Calculated properties

Task: estimate the MACE-MPA-0+D3(BJ) (machine-learned potential) result for PbSc2SnO6 (R3) (remark: without LO-TO splitting).
Answer: highest-frequency Γ mode without LO–TO splitting 635 1/cm